With r²SCAN, we obtain for W at an interstitial site in Mo₃Si in Pm3̄n, cubic (remark: not checked against measurements; it pushes an atom of Si off its site) a dissolution energy of W, referenced to bulk W of 7.85 eV.

Calculations on an ordered monolayer of the thiol C11H24S (R-SH → RS* + ½ H2, R = undecyl) on clean Ir(111) single-crystal surface (grafting density 3.93 molecules/nm², 1 per simulation cell) with rev-vdW-DF2 (remark: this kind of calculation missed its lab check; such tilts were far too large) yield a tail tilt angle θ from the surface normal of 47 °.

With r2SCAN-D4//ωB97X-D3(BJ), we obtain for gaseous BBr3(NHMe2) (name: tribromo(dimethylamine)boron) (remark: not checked against measurements) a vertical IP of 8.86 eV, an adiabatic ionization energy of 8.74 eV, an EA_ad (anion is a loosely bound fragment complex) of 0.71 eV and a VDE (fragmented anion, loosely held together) of 3.14 eV.

With HISS, we obtain for an O vacancy with added S near the interface of amorphous HfO2 on amorphous InGaZnO4 (0.0 Å into the amorphous HfO2 from interface 1) (remark: one site in one model; a metastable level in HSE06; the passivant doesn't stay bonded at the defect; includes a wider rearrangement of the stack; the same calculation in HSE06 missed its lab check) a (+5/+4) charge transition level above the a-InGaZnO₄ VBM of 2.09 eV.

Calculations on polar orthorhombic (Pca21) HfO2 with C on 3.12% of the anion sites and compensating vacancies on 3.12% of the O sites (stress-free, Hf32C2O60 cell) with r2SCAN+rVV10 yield a mean Bader net atomic charge on hafnium of 2.66 e, a mean Bader net atomic charge on oxygen of -1.37 e and a mean Bader net atomic charge on carbon of -1.48 e.

Calculations on Ir on Al's site in α-Al2O3 in R-3c (charge +2, spin 1, about C1 symmetry) with HSE yield a N↑ − N↓ summed over all Al atoms of 0.03 electrons, a N↑ − N↓ summed over all Ir atoms of 1.22 electrons and a N↑ − N↓ summed over all O atoms of 0.75 electrons.

With RPBE, we obtain for Cu self-diffusion along the coincidence interface of Cu(111) with Ta-terminated trigonal Ta2N(0001) (13:9 coincidence cell, rotation angle 13.9°, Ta₂N strained by -1.2% and -1.2%) (remark: the same calculation in r2SCAN missed its lab check; an idealized interface) a sum of migration energy along [1̄01] and any defect formation energy of 1.16 eV, a sum of migration energy along [12̄1] and any defect formation energy of 1.16 eV and an activation energy in the easiest direction minus the bulk value of -0.54 eV.

Calculations on the reaction C2H5* + H* → C2H6(g) (recombinative desorption) at two bonded surface atoms (Ga-C2H5 and P-H) on otherwise clean GaP(110) (1.25 nm² cell) with rev-vdW-DF2//r2SCAN+rVV10 (remark: not checked against measurements) yield a ΔE_rxn (to separated products) of 0.11 eV, an energy of reaction to the adsorbed products, without desorption of -0.15 eV and an energy required to desorb the gaseous product of 0.26 eV.